| crystal | symmetry | theory | frequency of the lowest Γ-point optical mode (negative values denote imaginary frequencies) [cm-1] |
|---|---|---|---|
| EuSc2O4I | P4/mmm | DFT (PBEsol) | -39.44 |